DFT results

C [Fd-3m], Pd on C's site, charge -1, spin 3/2, about Td symmetry, nucleus: C with 4 C at 1.49 to 1.56 Å, 2.58 Å from the atom with the most spin, mean of 12 alike; r2SCAN on HSE06 geometries (remark: in a test radical the isotropic part was over 25% off the all-electron value); A_iso(¹³C): -3.49 MHz; b(¹³C) (where A∥ = a + 2b): 0.50 MHz